DFT results

MgCdGe2P4 (I-4, No. 82) was studied in r²SCAN+SOC, where its r2SCAN gap with the coupling equals 1.75 eV.
BiSbTe3 (P2/m) was studied in r²SCAN+SOC, where its r2SCAN gap with the coupling equals 0.10 eV.
CsRb2LaCl6 (R3, No. 146) was studied in r²SCAN+SOC, where its r2SCAN gap with the coupling equals 5.24 eV.
Within r²SCAN+SOC, KSrScCl6 (P-31c, No. 163) is found to have a r2SCAN gap with the coupling of 4.59 eV.
Within r²SCAN+SOC, Lu5Y3O12 (I212121) is found to have a r2SCAN gap with the coupling of 4.20 eV.
C12H24MgO2 (P-1, No. 2) was studied in r²SCAN+SOC, where its r2SCAN gap with the coupling equals 3.82 eV.
Ga2SiSe (I-42d, No. 122) was studied in r²SCAN+SOC, where its r2SCAN gap with the coupling equals 1.30 eV.
Within r²SCAN+SOC, CuInTeS (I2_12_12_1, No. 24) is found to have a r2SCAN gap with the coupling of 0.15 eV.
Within r²SCAN+SOC, C12H6F4 (P-1, No. 2) is found to have a r2SCAN gap with the coupling of 2.88 eV.
Ca2ZnAsP (P2_1/m, No. 11) was studied in r²SCAN+SOC, where its r2SCAN gap with the coupling equals 0.75 eV.
BaAu2GeSe2S2 (C2, No. 5) was studied in r²SCAN+SOC, where its r2SCAN gap with the coupling equals 0.92 eV.
ZnSiAsP (Cc, No. 9) was studied in r²SCAN+SOC, where its r2SCAN gap with the coupling equals 1.40 eV.
Li3UN3 (Pm-3m) was studied in r²SCAN+SOC, where its r2SCAN gap with the coupling equals 0.17 eV.
Within r²SCAN+SOC, CdPd(CN)6 (Fm-3m, No. 225) is found to have a r2SCAN gap with the coupling of 4.48 eV.
NaBi(CO3)2 (Pmc21) was studied in r²SCAN+SOC, where its r2SCAN gap with the coupling equals 3.45 eV.
Within r²SCAN+SOC, TlYI4 (C2/m, No. 12) is found to have a r2SCAN gap with the coupling of 1.87 eV.
Within r²SCAN+SOC, InNbO3 (R-3, No. 148) is found to have a r2SCAN gap with the coupling of 1.08 eV.
CsICl6 (C2/c, No. 15) was studied in r²SCAN+SOC, where its r2SCAN gap with the coupling equals 2.20 eV.
Within r²SCAN+SOC, CaIn2Te4 (I-4) is found to have a r2SCAN gap with the coupling of 1.60 eV.
Cu2PtCl6 (R-3, No. 148) was studied in r²SCAN+SOC, where its r2SCAN gap with the coupling equals 0.98 eV.
Within r²SCAN+SOC, Tl3Cd2SbO6 (C2/m, No. 12) is found to have a r2SCAN gap with the coupling of 0.91 eV.
K2HfTiO5 (Cmc2_1, No. 36) was studied in r²SCAN+SOC, where its r2SCAN gap with the coupling equals 4.07 eV.
SrCe2ZnN4 (Cmcm, No. 63) was studied in r²SCAN+SOC, where its r2SCAN gap with the coupling equals 1.33 eV.
Within r²SCAN+SOC, K3BAs2 (C2/c, No. 15) is found to have a r2SCAN gap with the coupling of 1.81 eV.
In4ICl3 (Cmmm, No. 65) was studied in r²SCAN+SOC, where its r2SCAN gap with the coupling equals 1.00 eV.
Ca4Te2SeS (P2/m, No. 10) was studied in r²SCAN+SOC, where its r2SCAN gap with the coupling equals 1.56 eV.
Within r²SCAN+SOC, gold(I,III) chloride (P-1, No. 2) is found to have a r2SCAN gap with the coupling of 0.80 eV.
C16H28N2O10PtS4 (P-1, No. 2) was studied in r²SCAN+SOC, where its r2SCAN gap with the coupling equals 1.17 eV.
CaC2O4·3H2O (P-1, No. 2) was studied in r²SCAN+SOC, where its r2SCAN gap with the coupling equals 4.12 eV.
Na2SnSiO4(CO3) (P2_1/m, No. 11) was studied in r²SCAN+SOC, where its r2SCAN gap with the coupling equals 4.05 eV.
Within r²SCAN+SOC, CsK3Cd2Sn2 (Pm, No. 6) is found to have a r2SCAN gap with the coupling of 0.30 eV.
Ca2TeI2 (P-3m1, No. 164) was studied in r²SCAN+SOC, where its r2SCAN gap with the coupling equals 2.61 eV.